Calculated properties

AgCuZnSiTe4 (I-4, No. 82) by DFT (r2SCAN) → density 5.704 g/cm^3, mean nearest-neighbour distance 2.599 Å, unit cell dimension a 6.072 Å, c 12.24 Å, average Si-site bond length (4 nearest neighbors) 2.559 Å